Simulation summary

NiSi [Pnma], freestanding (100) thin film (t = 3.07 nm), [001] transport at 300 K, 48 atomic layers, two Si-terminated surfaces with an as-cut outer Si–Ni interlayer distance of 0.87 Å
functional: PBEsol on rescaled r²SCAN geometries
remark: not checked against measurements
width-normalised Sharvin conductance GSh/W: 15.7 G₀/nm
ballistic conductance per unit area: 0.398 ×10¹⁵ S/m²
Sharvin conductance per unit area relative to the bulk value: 0.778
conductivity relative to bulk at the same constant relaxation time: 0.539

Co [Fm-3m], freestanding (111) thin film (t = 2.2 nm), conduction along [10-1] at 300 K, 11 atomic planes thick
functional: GGA-PBEsol
remark: not checked against measurements
width-normalized ballistic conductance at ΔEF = -0.2 eV: 33.8 G₀/nm
width-normalized ballistic conductance at ΔEF = -0.1 eV: 35.5 G₀/nm
width-normalized ballistic conductance at ΔEF = +0.1 eV: 37.9 G₀/nm
width-normalized ballistic conductance at ΔEF = +0.2 eV: 40.2 G₀/nm

RhSi [P2_13], freestanding (111) thin film (t = 0.81 nm), 12-atomic-layer slab, asymmetrically terminated, top ending in Rh and truncated 0.81 Å above the next Si layer, 300 K, J ∥ [1-21]
functional: r²SCAN
remark: not checked against measurements; very sensitive to the Fermi level
width-normalised Sharvin conductance GSh/W: 2.62 G₀/nm
ballistic conductance per unit area: 0.251 ×10¹⁵ S/m²
Sharvin conductance per unit area relative to the bulk value: 2.54
conductivity relative to bulk at the same constant relaxation time: 1.30

NiAl [Pm-3m], freestanding (111) thin film (t = 0.74 nm), thickness 9 atomic layers, two Al-terminated surfaces, plus an ordered top-side N adlayer, areal density 7.1 at./nm², T = 300 K, I ∥ [10-1]
functional: r²SCAN
remark: not checked against measurements
width-normalized ballistic conductance at ΔEF = -0.2 eV: 3.45 G₀/nm
width-normalized ballistic conductance at ΔEF = -0.1 eV: 4.19 G₀/nm
width-normalized ballistic conductance at ΔEF = +0.1 eV: 4.75 G₀/nm
width-normalized ballistic conductance at ΔEF = +0.2 eV: 4.27 G₀/nm

Ir [Fm-3m], free-standing 2.31 nm thick (100) film, 12 atomic layers, 300 K, current along [001]
functional: r²SCAN
remark: not checked against measurements
width-normalized ballistic conductance at ΔEF = -0.2 eV: 48.9 G₀/nm
width-normalized ballistic conductance at ΔEF = -0.1 eV: 47.8 G₀/nm
width-normalized ballistic conductance at ΔEF = +0.1 eV: 50.6 G₀/nm
width-normalized ballistic conductance at ΔEF = +0.2 eV: 51.3 G₀/nm

Cu [Fm-3m], freestanding (100) thin film (t = 0.72 nm), conduction along [011] at 300 K, 4 atomic planes thick
functional: RPBE on rescaled r²SCAN geometries
remark: not checked against measurements
width-normalized ballistic conductance at ΔEF = -0.2 eV: 10.0 G₀/nm
width-normalized ballistic conductance at ΔEF = -0.1 eV: 10.1 G₀/nm
width-normalized ballistic conductance at ΔEF = +0.1 eV: 11.2 G₀/nm
width-normalized ballistic conductance at ΔEF = +0.2 eV: 11.8 G₀/nm

TiSi2 [Fddd], freestanding (001) thin film (t = 0.64 nm), axes a, b, c in increasing length, film of 3 atomic layers with an ordered O adsorbate layer of 5.1 atoms per nm² on top, conduction along [1-10] at 300 K
functional: RPBE on rescaled r²SCAN geometries
remark: not checked against measurements
width-normalised Sharvin conductance GSh/W: 2.69 G₀/nm
ballistic conductance per unit area: 0.323 ×10¹⁵ S/m²
Sharvin conductance per unit area relative to the bulk value: 0.526
conductivity relative to bulk at the same constant relaxation time: 0.202
ballistic conductance ratio G/G_clean (same crystallographic direction): 0.611

Ta [Im-3m], freestanding (110) thin film (t = 3.04 nm), conduction along [001] at 300 K, 13 atomic planes thick
functional: PBEsol on rescaled r²SCAN geometries
remark: not checked against measurements; a lower magnetic state may have been missed
width-normalised Sharvin conductance GSh/W: 66.2 G₀/nm
ballistic conductance per unit area: 1.70 ×10¹⁵ S/m²
Sharvin conductance per unit area relative to the bulk value: 0.919
conductivity relative to bulk at the same constant relaxation time: 0.849

Os [P6_3/mmc], freestanding (0001) thin film (t = 1.08 nm), conduction along [1-100] at 300 K, 5 atomic planes thick
functional: PBEsol + non-self-consistent spin-orbit coupling on rescaled r²SCAN geometries
remark: not checked against measurements
width-normalised Sharvin conductance GSh/W: 20.9 G₀/nm
ballistic conductance per unit area: 1.51 ×10¹⁵ S/m²
Sharvin conductance per unit area relative to the bulk value: 1.38
conductivity relative to bulk at the same constant relaxation time: 1.05

NiSi2 [Fm-3m], freestanding (111) thin film (t = 1.86 nm), [10-1] transport at 300 K, 18 atomic layers, two Si-terminated surfaces with an as-cut outer Si–Ni interlayer distance of 0.78 Å
functional: PBEsol on rescaled r²SCAN geometries
remark: not checked against measurements
width-normalised Sharvin conductance GSh/W: 12.5 G₀/nm
ballistic conductance per unit area: 0.517 ×10¹⁵ S/m²
Sharvin conductance per unit area relative to the bulk value: 0.886
conductivity relative to bulk at the same constant relaxation time: 0.649

MoSi2 [I4/mmm], freestanding (101) thin film (t = 2.96 nm), [1-1-1] transport at 300 K, 30 atomic layers, two Si-terminated surfaces with an as-cut outer Si–Mo interlayer distance of 0.99 Å
functional: RPBE on rescaled r²SCAN geometries
remark: not checked against measurements
width-normalised Sharvin conductance GSh/W: 8.63 G₀/nm
ballistic conductance per unit area: 0.224 ×10¹⁵ S/m²
Sharvin conductance per unit area relative to the bulk value: 1.54
conductivity relative to bulk at the same constant relaxation time: 0.852

RuAl [Pm-3m], freestanding (100) thin film (t = 0.75 nm), thickness 5 atomic layers, two Al-terminated surfaces, plus an ordered top-side Cl adlayer, areal density 5.6 at./nm², T = 300 K, I ∥ [011]
functional: PBEsol on rescaled r²SCAN geometries
remark: not checked against measurements
width-normalized ballistic conductance at ΔEF = -0.2 eV: 8.15 G₀/nm
width-normalized ballistic conductance at ΔEF = -0.1 eV: 7.29 G₀/nm
width-normalized ballistic conductance at ΔEF = +0.1 eV: 5.12 G₀/nm
width-normalized ballistic conductance at ΔEF = +0.2 eV: 5.29 G₀/nm

Rh [Fm-3m], freestanding (111) thin film (t = 0.44 nm), conduction along [1-21] at 300 K, 2 atomic planes thick
functional: PBEsol + non-self-consistent spin-orbit coupling on rescaled r²SCAN geometries
remark: not checked against measurements; the relaxation wasn't fully converged
width-normalized ballistic conductance at ΔEF = -0.2 eV: 11.5 G₀/nm
width-normalized ballistic conductance at ΔEF = -0.1 eV: 11.8 G₀/nm
width-normalized ballistic conductance at ΔEF = +0.1 eV: 11.3 G₀/nm
width-normalized ballistic conductance at ΔEF = +0.2 eV: 10.9 G₀/nm

CoAl [Pm-3m], freestanding (111) thin film (t = 0.41 nm), thickness 5 atomic layers, two Al-terminated surfaces, T = 300 K, I ∥ [1-21]
functional: RPBE on rescaled PBEsol geometries
remark: not checked against measurements
width-normalised Sharvin conductance GSh/W: 5.00 G₀/nm
ballistic conductance per unit area: 0.934 ×10¹⁵ S/m²
Sharvin conductance per unit area relative to the bulk value: 2.18
conductivity relative to bulk at the same constant relaxation time: 1.20

Nb [Im-3m], freestanding (111) thin film (t = 0.67 nm), conduction along [1-21] at 300 K, 7 atomic planes thick
functional: PBEsol on rescaled r²SCAN geometries
remark: not checked against measurements; functionals differ widely on its moments
width-normalised Sharvin conductance GSh/W: 6.01 G₀/nm
ballistic conductance per unit area: 0.702 ×10¹⁵ S/m²
Sharvin conductance per unit area relative to the bulk value: 0.365
conductivity relative to bulk at the same constant relaxation time: 0.211

Au [Fm-3m], freestanding (110) thin film (t = 0.73 nm), conduction along [1-10] at 300 K, 5 atomic planes thick
functional: PBEsol + non-self-consistent spin-orbit coupling on rescaled r²SCAN geometries
remark: not checked against measurements
width-normalised Sharvin conductance GSh/W: 9.29 G₀/nm
ballistic conductance per unit area: 0.997 ×10¹⁵ S/m²
Sharvin conductance per unit area relative to the bulk value: 1.09
conductivity relative to bulk at the same constant relaxation time: 1.01

TaN [P-6m2], freestanding (0001) thin film (t = 2.16 nm), thickness 15 atomic layers, two Ta-terminated surfaces, T = 300 K, I ∥ [1-100]
functional: PBEsol + non-self-consistent spin-orbit coupling on rescaled r²SCAN geometries
remark: not checked against measurements; functionals differ widely on its moments
width-normalized ballistic conductance at ΔEF = -0.2 eV: 10.5 G₀/nm
width-normalized ballistic conductance at ΔEF = -0.1 eV: 9.52 G₀/nm
width-normalized ballistic conductance at ΔEF = +0.1 eV: 6.84 G₀/nm
width-normalized ballistic conductance at ΔEF = +0.2 eV: 5.69 G₀/nm

NbAs [I41md], free-standing 1.77 nm thick (001) film, 12 atomic layers, unlike faces with the top one Nb-terminated, with 8.3 H atoms/nm² adsorbed in an ordered layer on the top face, 300 K, current along the more conductive in-plane <100> axis
functional: PBEsol on rescaled r²SCAN geometries
remark: not checked against measurements; functionals differ widely on its moments
width-normalised Sharvin conductance GSh/W: 8.19 G₀/nm
ballistic conductance per unit area: 0.362 ×10¹⁵ S/m²
Sharvin conductance per unit area relative to the bulk value: 6.66
conductivity relative to bulk at the same constant relaxation time: 4.91
ballistic conductance ratio G/G_clean (same crystallographic direction): 1.07

Mo [Im-3m], freestanding (110) thin film (t = 1.12 nm), conduction along [001] at 300 K, 5 atomic planes thick
functional: RPBE on rescaled r²SCAN geometries
remark: not checked against measurements
width-normalized ballistic conductance at ΔEF = -0.2 eV: 19.4 G₀/nm
width-normalized ballistic conductance at ΔEF = -0.1 eV: 19.2 G₀/nm
width-normalized ballistic conductance at ΔEF = +0.1 eV: 22.4 G₀/nm
width-normalized ballistic conductance at ΔEF = +0.2 eV: 24.9 G₀/nm

Ru2Si [Pnma], freestanding (001) thin film (t = 0.99 nm), [010] transport at 300 K, 16 atomic layers, two Si-terminated surfaces with an as-cut outer Si–Ru interlayer distance of 0.24 Å
functional: r²SCAN
remark: not checked against measurements
width-normalised Sharvin conductance GSh/W: 8.75 G₀/nm
ballistic conductance per unit area: 0.687 ×10¹⁵ S/m²
Sharvin conductance per unit area relative to the bulk value: 0.912
conductivity relative to bulk at the same constant relaxation time: 0.845

TiN [Fm-3m], freestanding (100) thin film (t = 0.85 nm), conduction along [001] at 300 K, 4 atomic planes thick
functional: r²SCAN
remark: not checked against measurements
width-normalised Sharvin conductance GSh/W: 12.2 G₀/nm
ballistic conductance per unit area: 1.12 ×10¹⁵ S/m²
Sharvin conductance per unit area relative to the bulk value: 0.993
conductivity relative to bulk at the same constant relaxation time: 0.858

WSi2 [I4/mmm], freestanding (110) thin film (t = 1.14 nm), conduction along [1-10] at 300 K, 5 atomic planes thick
functional: r²SCAN
remark: not checked against measurements
width-normalised Sharvin conductance GSh/W: 6.15 G₀/nm
ballistic conductance per unit area: 0.419 ×10¹⁵ S/m²
Sharvin conductance per unit area relative to the bulk value: 3.20
conductivity relative to bulk at the same constant relaxation time: 1.75

Al3Sc [Pm-3m], freestanding (111) thin film (t = 1.89 nm), slab of 8 atomic layers, ordered N adlayer (3.5 atoms/nm²) on the top surface, 300 K, transport along [1-21]
functional: RPBE on rescaled r²SCAN geometries
remark: not checked against measurements
width-normalized ballistic conductance at ΔEF = -0.2 eV: 9.78 G₀/nm
width-normalized ballistic conductance at ΔEF = -0.1 eV: 8.84 G₀/nm
width-normalized ballistic conductance at ΔEF = +0.1 eV: 7.46 G₀/nm
width-normalized ballistic conductance at ΔEF = +0.2 eV: 7.80 G₀/nm

TaP [I4_1md], freestanding (112) thin film (t = 0.65 nm), 6 atomic layers thick, inequivalent surfaces, Ta termination on top, current in the [1-10] direction at 300 K
functional: r²SCAN
remark: not checked against measurements; magnetic here, unlike the bulk, perhaps spuriously; functionals differ widely on its moments
width-normalized ballistic conductance at ΔEF = -0.2 eV: 1.55 G₀/nm
width-normalized ballistic conductance at ΔEF = -0.1 eV: 1.46 G₀/nm
width-normalized ballistic conductance at ΔEF = +0.1 eV: 1.94 G₀/nm
width-normalized ballistic conductance at ΔEF = +0.2 eV: 2.16 G₀/nm